DFT results

MgRh4Se8 (F-43m)
functional: PET-MAD-S 1.6 (machine-learned potential)
bulk modulus: 48 GPa

AuCuGa2O4 (P-6m2), Pt-on-Cu substitution (Pt_{Cu}), 1 out of 4
functional: HSE12s
remark: doubtful
computed widest gap near the Fermi level: 0.421 eV

ordered Hf0.8Zr0.2Se2 (C2/m), freestanding sheet, 2 ML
functional: r2SCAN+D3(BJ)-ATM
electron affinity: 5.0 eV

ditantalum silicide(100) surface (Pnma), thickness t = 16.8 Å
functional: r2SCAN+SOC
density of states within about 0.2 eV of the Fermi level: 0.469 states/eV per atom

CdIn2GeAs4(100) surface (I-42m), thickness t = 12.0 Å
functional: PBEsol+D3
remark: doubtful: it includes the strain energy of another functional's geometry
surface energy: 1.1 J/m2

Ti2TaNbC4 (P4mm)
functional: PBEsol
remark: without LO-TO splitting
top optical phonon: 671 cm-1

hexagonal GeSb4Te7 (P-3m1)
functional: LDA
computed widest gap near the Fermi level: 0.233 eV
computed gap between filled and empty levels: 0.233 eV
expt.: GeSb4Te7 (amorphous): optical gap 0.5 eV (film, optical transmission)

Ti4InGeN2(11-20) surface (P-6m2), thickness t = 4.5 Å
functional: vdW-DF3-opt1
remark: doubtful: it includes the strain energy of another functional's geometry
surface energy: 2.1 J/m2

GaSF (Pnnm), freestanding sheet, 3 ML
functional: LDA
ionization energy: 8.6 eV

A15 Ti3Sb
functional: r2SCAN
density of states within about 0.4 eV of the Fermi level: 1.405 states/eV per atom

KCNS, (010) film, about 13 Å thick
functional: optB88-vdW
ionization energy: 6.1 eV

K2NaInSb2 (Cmce), Pb-on-In substitution (Pb_{In}), 1 out of 4
functional: LAK
computed gap between filled and empty levels: 0.193 eV

La2Pd4AuSb3 (P-4m2)
functional: PBEsol
lattice constant a: 4.535 Å
lattice constant c: 10.54 Å

W3B2 (P4/mbm), C-on-B substitution (C_{B}), 1 out of 12
functional: HSE06
density of states within about 0.4 eV of the Fermi level: 0.352 states/eV per atom

WPt12(001) surface (Im-3), thickness t = 3.7 Å
functional: GAM
remark: doubtful: it includes the strain energy of another functional's geometry
surface energy: 1.7 J/m2

Ti2Ag3 (P4/nmm)
functional: LDA
density of states within about 0.2 eV of the Fermi level: 0.654 states/eV per atom
spin polarisation near the Fermi level: 2.36 %
largest spin moment on one atom: 0.372 μB

magnesium hafnate (R-3), neutral interstitial Hf (Hf_{i}), 40-site supercell, all Δμ = 0 relative to the elemental phases
functional: r2SCAN
defect formation energy: 6.7 eV

W4Ni9 (R-3m)
functional: HSE06
density of states within about 0.4 eV of the Fermi level: 0.711 states/eV per atom

ordered Hf2Ge0.5Si0.5 (I422), neutral Hf vacancy (V_{Hf}), 24-site supercell, all Δμ = 0 relative to the elemental phases
functional: vdW-DF-cx
remark: doubtful: it includes the strain energy of another functional's geometry
defect formation energy: 4.5 eV

ZnAl3(010) surface (C2/m), thickness t = 8.4 Å
functional: r2SCAN
surface energy: 1.0 J/m2

ScZrRuCo(110) surface (F-43m), thickness t = 6.7 Å
functional: r2SCAN
remark: doubtful
density of states within about 0.2 eV of the Fermi level: 0.978 states/eV per atom

TiRuIrAl, (110) thin film, film thickness ~11 Å
functional: LDA
computed band gap: 0.0 eV

gold(I,III) chloride (Cmce)
functional: rVV10
density of states within about 0.4 eV of the Fermi level: 0.530 states/eV per atom

HfTiN (P3m1), (11-20) surface, 15.5 Å film
functional: r2SCAN
mean distance to the nearest neighbour: 2.104 Å
distance between the film's outermost nuclei: 14.10 Å
shortest distance between two atoms: 1.939 Å

Ga7AlSe5S3 (P3m1), neutral S vacancy (V_{S}) (site 2 of 3), 48-site supercell, all Δμ = 0 relative to the elemental phases
functional: PET-OMat-S+D3(BJ) (machine-learned potential)
defect formation energy: 3.2 eV

Fr3MnO4 (Imm2), Cl-on-O substitution (Cl_{O}) (6-fold site), 1 out of 16
functional: PBE0-1/3
remark: doubtful: the cell isn't fully relaxed
computed widest gap near the Fermi level: 4.827 eV
computed gap between filled and empty levels: 4.827 eV
net spin moment of the cell: 9 μB
largest spin moment on one atom: 2.471 μB

Mg5Zn4Al4 (P-1), neutral Mg vacancy (V_{Mg}) (4-fold site), 26-site supercell, all Δμ = 0 relative to the elemental phases
functional: optB88-vdW
remark: doubtful: it includes the strain energy of another functional's geometry
defect formation energy: 0.7 eV

Ir8Cu(110) surface (I4/mmm), thickness t = 17.2 Å
functional: r2SCAN
mean distance to the nearest neighbour: 2.649 Å
distance between the film's outermost nuclei: 15.12 Å
shortest distance between two atoms: 2.609 Å

Nb3Al5 (P4/mmm)
functional: PBEsol
density of states within about 0.4 eV of the Fermi level: 0.451 states/eV per atom

YAl(001) surface (Cmcm), thickness t = 6.6 Å
functional: HSE06
remark: doubtful: it includes the strain energy of another functional's geometry
surface energy: 1.2 J/m2

GaAl5As3Sb3 (Pm), neutral Al-on-Sb antisite (Al_{Sb}) (site 2 of 3), 48 atoms/cell
functional: evGW@r2SCAN
remark: doubtful
computed widest gap near the Fermi level: 0.680 eV
computed gap between filled and empty levels: 0.680 eV

Pb5S3SeTe (Imm2)
functional: MACE-MPA-0 (machine-learned potential)
lowest optical phonon at the zone centre (negative if imaginary): -57.89 cm⁻¹